A nearest-neighbor Ca_Ga–Li_Ga pair in GaN (charge -2, spin 1/2, about Cs symmetry, nucleus: Ca with 5 N at 2.19 to 2.93 Å, part of the defect, 2.19 Å from the atom with the most spin) was studied in DD-PBE0 on HSE06 geometries, where its ⁴³Ca quadrupolar coupling constant CQ equals 1.91 MHz and its Voronoi spin population of the atom equals 0.043 electrons.
Within hybrid DFT (HSE06), a nearest-neighbor Ca_Al–Ca_Al pair in alpha-Al2O3 (charge -1, spin 1/2, about C1 symmetry, nucleus: Ca with 6 O at 2.05 to 2.40 Å, part of the defect, 2.22 Å from the atom with the most spin) is found to have a ⁴³Ca quadrupolar coupling constant CQ of -5.46 MHz, a η of 0.32, a Voronoi spin population of the atom of -0.005 electrons, an atomic s spin population ρs (PAW sphere) of -0.003 electrons and a d-projected spin magnetization within the atom's PAW sphere of -0.005 electrons.
Within r2SCAN on HSE06 geometries, a nearest-neighbor Ca_Zr–N_O pair in monoclinic ZrO2 (charge +2, spin 1/2, on the O site with 3 Zr at a mean 2.09 Å, about C1 symmetry, nucleus: Ca with 6 O at 2.17 to 2.37 Å and 1 N at 2.94 Å, part of the defect, 2.94 Å from the atom with the most spin) is found to have a ⁴³Ca quadrupolar coupling constant CQ of -3.26 MHz and a Voronoi spin population of the atom of -0.001 electrons.
Within r2SCAN on HSE06 geometries, a nearest-neighbor Ca_Hf–Ti_Hf pair in monoclinic HfO2 in P2_1/c, No. 14 (charge -1, spin 1/2, about C1 symmetry, nucleus: Ca with 7 O at 2.19 to 2.53 Å, part of the defect, 4.51 Å from the atom with the most spin) (remark: this charge is never the stable one) is found to have a ⁴³Ca quadrupolar coupling constant CQ of -5.00 MHz and a Voronoi spin population of the atom of 0.007 electrons.
Within DD-PBE0 on HSE06 geometries, a nearest-neighbor Ca_Al–Ca_Al pair in AlN (charge +1, spin 3/2, about C1 symmetry, nucleus: Ca with 5 N at 2.17 to 2.89 Å, part of the defect, 2.22 Å from the atom with the most spin) (remark: the ground state is unsure) is found to have a ⁴³Ca quadrupolar coupling constant CQ of -3.18 MHz and a Voronoi spin population of the atom of 0.084 electrons.